hcp Os(0001)/fcc Rh(111) interface, layers bottom-up, max. strain 0.9%, close-packed directions parallel / r2SCAN + Landauer transport (remark: this method missed its lab check; an idealized interface; it has moments that may be an artifact) / specific resistance: 0.464 fΩ m² / average reflection probability R for electrons incident from the lower Os side: 33.0 % / average reflection probability R for electrons incident from the upper Rh side: 56.0 % / conductance per area from the Landauer formula: 0.9593 ×10¹⁵ S/m²
Σ11 (113)[1-10] symmetric tilt grain boundary in L12 Al3Sc / PBEsol + Landauer transport (remark: the same calculation in r2SCAN missed its lab check on pure metals' clean boundaries) / specific resistance: 1.72 fΩ m² / electron reflection coefficient R (mean): 49.6 % / conductance per area from the Landauer formula: 0.2894 ×10¹⁵ S/m²
fcc Cu(001) / Al-terminated CsCl-type NiAl(001) junction, from bottom to top, interface supercell of 5:4 surface cells, strain no more than 0.7%, close-packed rows 27° off those of the crystal before / PBEsol + Landauer transport (remark: the same calculation in r2SCAN missed its lab check on sharp joins of pure metals; an idealized interface) / specific resistance: 0.586 fΩ m² / average reflection probability R for electrons incident from the lower Cu side: 41.2 % / mean electron reflection probability for incidence from the upper NiAl: 34.9 % / conductance per area from the Landauer formula: 0.6494 ×10¹⁵ S/m²
(120) twin boundary in TiSi2 with the C54 structure, a < b < c setting / r2SCAN + Landauer transport (remark: this method missed its lab check on pure metals' clean boundaries; a lower structure may exist; may not be converged) / specific resistance: 2.01 fΩ m² / electron reflection coefficient R (mean): 56.0 % / conductance per area from the Landauer formula: 0.2793 ×10¹⁵ S/m²